crystal & space group & case & measured & functional & remark & result \\
\hline
SiF$_2$ (silicon difluoride) & No. 63 & - & - & r2SCAN with independent particles and HSE06's gap, at 589 nm & - & Δn at 589 nm (for hν < direct E$_g$) 0.842; refractive index at 589 nm (for photon energies below the direct gap) 1.76 \\
K$_4$Rb$_2$O & No. 187 & (10-11) face & - & r2SCAN & - & surface energy 0.09 J/m^2 \\
Bi$_6$Sn$_2$Zn$_3$Cs$_2$ & No. 217 & - & - & HSE06 & - & calculated band gap 0.59 eV \\
SnCo$_8$ & No. 139 & - & - & r2SCAN & - & formation energy 0.10 eV per atom \\
Ta$_3$TiSr$_4$O$_{12}$ & No. 123 & - & - & r2SCAN & - & density 7.30 g cm⁻³; formation energy with respect to competing phases 32 meV per atom; cohesive energy per atom 6.73 eV per atom; DOS at E$_F$ 0.19 per eV per atom \\
Na11AgAl4F24 & R3 & - & - & a learned potential, harmonic, on a structure that the potential relaxed and DFT didn't & - & lowest zone-center optical phonon frequency (MLIP, imaginary shown as negative) 60 cm⁻¹; MLIP highest zone-center phonon frequency without the non-analytical correction 635 cm⁻¹; lowest phonon frequency at cell-doubling wavevectors from a machine-learning potential (negative if imaginary) 47 cm⁻¹; most negative phonon frequency (MLIP, 0 if no imaginary modes) 0 cm⁻¹; MLIP maximum phonon frequency 682 cm⁻¹; ⟨ω$_{ph}$⟩ (ML potential) 289 cm⁻¹ \\
VScO$_3$ & No. 62 & - & - & HSE06 & - & total magnetic moment per atom 0.00 μB per atom \\
CaAlGeN3 & Cc & - & - & r2SCAN+rVV10 & - & formation energy -1.15 eV per atom \\
Cu$_8$Ba$_3$TlTe$_2$Se$_6$ & No. 123 & - & - & r2SCAN & - & B$_0$ 54 GPa \\
NiCo$_2$Fe$_3$Si$_2$ & No. 132 & - & - & r2SCAN+DMFT at 600 K with a fixed double counting, paramagnetic, with an assumed rate for phonons & - & electrical resistivity at 600 K from dynamical mean-field theory 160 μΩ·cm; DMFT Seebeck coefficient at 600 K -25 μV/K \\
Sr9O7 & P-6m2 & - & - & r2SCAN+rVV10 & - & elastic shear modulus 21 GPa; Young's modulus 56 GPa \\
Al$_{15}$Co$_{17}$ & No. 123 & - & - & r2SCAN & - & B$_0$ 182 GPa \\
CdBaGeS$_4$ & No. 40 & - & - & r2SCAN+rVV10, for one domain at 0 K & - & abs(d$_{33}$) 0.0 pC/N \\
GaSb (gallium antimonide) & - & - & band gap = 0.68 eV (300 K) & HSEsol & - & calculated band gap 0.89 eV \\
BePd$_2$Si & No. 4 & - & - & r2SCAN & - & elastic shear modulus 72 GPa; Young's modulus 191 GPa \\
Th$_2$Rb$_7$Se$_9$ & No. 10 & - & - & r2SCAN & - & B$_0$ 22 GPa \\
CdPb$_2$S$_3$ & No. 164 & carriers: both & - & HSE06 with spin-orbit coupling where it matters, over all directions & - & electron effective mass 0.31 m_0 \\
Bi12GeO20 & I23 & - & density = 9.2 g/cm³ (cubic, single crystal) & HSE06 & - & calculated direct band gap 4.03 eV; density 9.04 g cm⁻³; formation energy with respect to competing phases -5 meV per atom \\
Ru$_3$ReSi$_4$ & No. 229 & - & - & r2SCAN & - & B$_0$ 287 GPa \\
Sc$_4$Se$_3$S$_2$ & No. 166 & - & - & r2SCAN+rVV10 & - & cell volume per atom 21.2 A^3/atom \\
NaGe2Br5 & C2 & - & - & DD-RSH-CAM with spin-orbit coupling & - & calculated band gap 3.39 eV \\
RuMo$_2$ & No. 139 & - & - & r2SCAN & - & formation energy 0.22 eV per atom \\
Li3BiTe & P4/nmm & - & - & r2SCAN+rVV10 & - & elastic shear modulus 15 GPa; Young's modulus 40 GPa \\
Zr$_3$Si$_4$Se & No. 59 & spin-orbit: if heavy & - & r2SCAN & - & r2SCAN square-wire resistivity ρ (w = 8 nm, T = 300 K, any SOC correction included) 46.8 μΩ·cm \\
BaSr3In8Ge15 & R3 & - & - & r2SCAN & - & formation energy -0.27 eV per atom \\
NaAsP2S6 & P1 & - & - & r2SCAN & - & B$_0$ 12 GPa \\
Au$_2$AgPd & No. 123 & (1 0 1) face & - & r2SCAN & - & workfunction 4.82 eV \\
K2NiO2 & Pa-3 & - & - & r2SCAN+U & the magnetic order is undecided & total magnetic moment per atom 0.40 μB per atom \\
Ti$_2$AuGdO$_6$ & No. 26 & - & - & r2SCAN & - & formation energy -2.84 eV per atom \\
Cu$_3$CsO$_2$ & No. 164 & - & - & r2SCAN & - & B$_0$ 21 GPa \\
Mg$_2$NaSi$_4$As$_7$ & No. 4 & - & - & LDA & - & density 3.68 g cm⁻³ \\
Li$_4$TeO$_5$ & No. 87 & - & - & r2SCAN & - & density 4.27 g cm⁻³; formation energy with respect to competing phases 21 meV per atom; cohesive energy per atom 4.16 eV per atom \\